Simulation summary

With CCSD(T)//ωB97X-D3(BJ), we obtain for the silyl-transfer reaction ZnCl₂ + Si₂Cl₆ → Zn(SiCl₃)Cl + SiCl₄ in the gas phase (remark: not checked against measurements) an enthalpy change of the reaction at 298 K of 2.9 kJ mol⁻¹. With HSE06, we obtain for a nitrogen-for-oxygen substitution paired with a titanium-for-hafnium substitution in zircon-type HfSiO₄ (charge 0, spin 1/2, about Cs symmetry, nucleus: O with 1 Si at 1.62 Å, 1 Hf at 2.09 Å and 1 Ti at 2.26 Å, 2.75 Å from the atom with the most spin, mean of 2 alike) a principal component of A(¹⁷O) with the smallest absolute value of -1.56 MHz, a ¹⁷O HFC principal value A_ii (second largest in magnitude) of -1.69 MHz, a ¹⁷O A-tensor eigenvalue of largest magnitude of -8.70 MHz and a core-polarisation term of the isotropic ¹⁷O HFCC of 1.66 MHz.